DFT results

We ran PET-OMat-S (machine-learned potential) on NiGaSnSiO6 (R3) and found that its elastic constant C44 is 60.51 GPa, its highest zone-centre vibration of the computed cell is 691.5 cm⁻¹, its Poisson's ratio (Hill average) is 0.303, its longitudinal speed of sound in a polycrystal is 6.440 km/s, its transverse speed of sound in a polycrystal is 3.426 km/s and its elastic Debye temperature is 524.1 K.
We ran PET-MAD-S 1.6 (machine-learned potential) on YSc2In2N5 (R3m) and found that its elastic constant C44 is 89.88 GPa and its Poisson's ratio (Hill average) is 0.248.
When Ni2CuSn4 (R-3m) is calculated with PET-OMat-S (machine-learned potential), the elastic constant C44 is 44.04 GPa, the Poisson's ratio (Hill average) is 0.307, the longitudinal speed of sound in a polycrystal is 4.116 km/s, the transverse speed of sound in a polycrystal is 2.171 km/s and the elastic Debye temperature is 269.8 K.
When HfTiPdCu (P4mm) is calculated with PET-OMat-S (machine-learned potential), the elastic constant C44 is 81.24 GPa, the Poisson's ratio (Hill average) is 0.301, the longitudinal speed of sound in a polycrystal is 4.615 km/s, the transverse speed of sound in a polycrystal is 2.463 km/s and the elastic Debye temperature is 322.9 K.
When Co3PtNi3 (P6_3/m) is calculated with EAM (force field), the elastic constant C44 is 61.22 GPa, the Poisson's ratio (Hill average) is 0.344, the longitudinal speed of sound in a polycrystal is 4.950 km/s, the transverse speed of sound in a polycrystal is 2.414 km/s and the elastic Debye temperature is 359.8 K.
We ran MACE-MPA-0 (machine-learned potential) on Rh8Ni (I4/mmm) and found that its elastic constant C44 is 167.8 GPa, its Poisson's ratio (Hill average) is 0.293, its longitudinal speed of sound in a polycrystal is 6.234 km/s, its transverse speed of sound in a polycrystal is 3.372 km/s and its elastic Debye temperature is 466.0 K.
We ran PET-OMat-S (machine-learned potential) on In4GaNAs4 (I-4) and found that its elastic constant C44 is 39.81 GPa, its Poisson's ratio (Hill average) is 0.278, its Vickers hardness (empirical estimate) is 4.623 GPa, its longitudinal speed of sound in a polycrystal is 4.230 km/s, its transverse speed of sound in a polycrystal is 2.345 km/s and its elastic Debye temperature is 265.5 K.
We ran SevenNet-0 (machine-learned potential) on ordered Hf2Sn0.5Ge0.5 (P4/mcc) and found that its elastic constant C44 is 45.75 GPa, its Poisson's ratio (Hill average) is 0.363, its longitudinal speed of sound in a polycrystal is 3.694 km/s, its transverse speed of sound in a polycrystal is 1.712 km/s and its elastic Debye temperature is 207.8 K.
When Ag3Sb (P6_3/mmc) is calculated with MACE-MPA-0 (machine-learned potential), the elastic constant C44 is 19.22 GPa, the Poisson's ratio (Hill average) is 0.388, the longitudinal speed of sound in a polycrystal is 3.228 km/s, the transverse speed of sound in a polycrystal is 1.379 km/s and the elastic Debye temperature is 170.7 K.
When HfTaNb2C4 (R3m) is calculated with PET-MAD-S 1.6 (machine-learned potential), the elastic constant C44 is 194.3 GPa, the Poisson's ratio (Hill average) is 0.242, the longitudinal speed of sound in a polycrystal is 6.410 km/s, the transverse speed of sound in a polycrystal is 3.740 km/s and the elastic Debye temperature is 547.0 K.
When BeZnTe2 (P3m1) is calculated with MACE-MPA-0 (machine-learned potential), the elastic constant C44 is 21.65 GPa, the Poisson's ratio (Hill average) is 0.291, the longitudinal speed of sound in a polycrystal is 4.155 km/s, the transverse speed of sound in a polycrystal is 2.255 km/s and the elastic Debye temperature is 251.8 K.
We ran EAM (force field) on Co4Pt5Ni4 (I4/m) and found that its elastic constant C44 is 83.98 GPa, its Poisson's ratio (Hill average) is 0.375, its longitudinal speed of sound in a polycrystal is 4.279 km/s, its transverse speed of sound in a polycrystal is 1.913 km/s and its elastic Debye temperature is 278.3 K.
We ran MACE-MPA-0 (machine-learned potential) on Co3Pt3Ni (R3m) and found that its elastic constant C44 is 69.27 GPa, its Poisson's ratio (Hill average) is 0.328, its longitudinal speed of sound in a polycrystal is 4.867 km/s, its transverse speed of sound in a polycrystal is 2.463 km/s and its elastic Debye temperature is 346.1 K.
We ran PET-MAD-S 1.6 (machine-learned potential) on Ta4SnC2P (P-6m2) and found that its elastic constant C44 is 91.01 GPa, its Poisson's ratio (Hill average) is 0.288, its longitudinal speed of sound in a polycrystal is 4.652 km/s, its transverse speed of sound in a polycrystal is 2.537 km/s and its elastic Debye temperature is 343.9 K.
When chalcopyrite copper aluminum ditelluride is calculated with PET-OMat-S (machine-learned potential), the elastic constant C44 is 29.41 GPa, the Poisson's ratio (Hill average) is 0.313, the longitudinal speed of sound in a polycrystal is 3.909 km/s, the transverse speed of sound in a polycrystal is 2.038 km/s and the elastic Debye temperature is 223.7 K. Experiment gives it a Debye temperature of 303 K (chalcopyrite).
When NaAgCdSe2 (P3m1) is calculated with PBEsol, the elastic constant C44 is 8.78 GPa, the Poisson's ratio (Hill average) is 0.332, the longitudinal speed of sound in a polycrystal is 3.001 km/s, the transverse speed of sound in a polycrystal is 1.505 km/s and the elastic Debye temperature is 175.7 K.
We ran PBEsol on CdHg3Se4 (I-42m) and found that its elastic constant C44 is 22.16 GPa, its Poisson's ratio (Hill average) is 0.371, its longitudinal speed of sound in a polycrystal is 3.095 km/s, its transverse speed of sound in a polycrystal is 1.400 km/s and its elastic Debye temperature is 153.3 K.
When Ta5W4 (I4/mmm) is calculated with EAM (force field), the elastic constant C44 is 115.2 GPa, the Poisson's ratio (Hill average) is 0.317, the longitudinal speed of sound in a polycrystal is 4.524 km/s, the transverse speed of sound in a polycrystal is 2.341 km/s and the elastic Debye temperature is 304.0 K.
When Mn3Sb2 (R-3m) is calculated with r2SCAN (remark: doubtful), the elastic constant C44 is 40.67 GPa, the Poisson's ratio (Hill average) is 0.244, the longitudinal speed of sound in a polycrystal is 3.523 km/s, the transverse speed of sound in a polycrystal is 2.049 km/s and the elastic Debye temperature is 250.7 K.
We ran MACE-MPA-0 (machine-learned potential) on NiZnGa (P4_2/mmc) and found that its elastic constant C44 is 52.07 GPa and its Poisson's ratio (Hill average) is 0.296.
We ran PET-OMat-S (machine-learned potential) on Hf4Zr2TiN7 (R3m) and found that its elastic constant C44 is 169.2 GPa and its Poisson's ratio (Hill average) is 0.256.
When ordered TaW0.5Mo0.5C2 (P3m1) is calculated with MACE-MPA-0 (machine-learned potential), the elastic constant C44 is 89.35 GPa, the Poisson's ratio (Hill average) is 0.337, the longitudinal speed of sound in a polycrystal is 6.463 km/s, the transverse speed of sound in a polycrystal is 3.203 km/s and the elastic Debye temperature is 482.7 K.
We ran PBEsol on CdPbO3 (R-3) and found that its elastic constant C44 is 29.91 GPa, its Poisson's ratio (Hill average) is 0.362, its longitudinal speed of sound in a polycrystal is 4.474 km/s, its transverse speed of sound in a polycrystal is 2.081 km/s and its elastic Debye temperature is 289.9 K.
When ZrHfO4 (I41/a) is calculated with PBEsol, the elastic constant C44 is 31.57 GPa and the Poisson's ratio (Hill average) is 0.330.
When Fr2TaOCl5 (I4mm) is calculated with PET-MAD-S 1.6 (machine-learned potential), the elastic constant C44 is 7.62 GPa, the Poisson's ratio (Hill average) is 0.298, the longitudinal speed of sound in a polycrystal is 2.225 km/s, the transverse speed of sound in a polycrystal is 1.194 km/s and the elastic Debye temperature is 127.5 K.
When Fe6Ga2B (P-62m) is calculated with PET-OMat-S (machine-learned potential), the elastic constant C44 is 97.88 GPa, the Poisson's ratio (Hill average) is 0.280, the longitudinal speed of sound in a polycrystal is 5.423 km/s, the transverse speed of sound in a polycrystal is 2.996 km/s and the elastic Debye temperature is 440.0 K.
When PtPd2Te6 (R-3) is calculated with PET-MAD-S 1.6 (machine-learned potential), the elastic constant C44 is 22.18 GPa, the Poisson's ratio (Hill average) is 0.265, the longitudinal speed of sound in a polycrystal is 2.894 km/s, the transverse speed of sound in a polycrystal is 1.636 km/s and the elastic Debye temperature is 183.6 K.
We ran PET-OMat-S (machine-learned potential) on CoPt4 (R-3m) and found that its elastic constant C44 is 45.58 GPa, its Poisson's ratio (Hill average) is 0.360, its longitudinal speed of sound in a polycrystal is 4.048 km/s, its transverse speed of sound in a polycrystal is 1.891 km/s and its elastic Debye temperature is 258.0 K.
When Cs5CuAs2 (R-3m) is calculated with PET-OMat-S+D3(BJ) (machine-learned potential), the elastic constant C44 is 7.83 GPa, the Poisson's ratio (Hill average) is 0.269, the longitudinal speed of sound in a polycrystal is 2.409 km/s, the transverse speed of sound in a polycrystal is 1.354 km/s and the elastic Debye temperature is 133.4 K.
We ran PBEsol on PbSnO3 (R3c) and found that its elastic constant C44 is 63.60 GPa, its Poisson's ratio (Hill average) is 0.294, its longitudinal speed of sound in a polycrystal is 4.849 km/s, its transverse speed of sound in a polycrystal is 2.619 km/s and its elastic Debye temperature is 364.1 K.
When La2TeH4 (R-3m) is calculated with MACE-MPA-0 (machine-learned potential), the elastic constant C44 is 25.77 GPa and the Poisson's ratio (Hill average) is 0.231.
We ran PET-OMAD-S (machine-learned potential) on Ta3VW4 (P4/mmm) and found that its elastic constant C44 is 55.32 GPa, its Poisson's ratio (Hill average) is 0.379, its longitudinal speed of sound in a polycrystal is 4.283 km/s, its transverse speed of sound in a polycrystal is 1.892 km/s and its elastic Debye temperature is 252.5 K.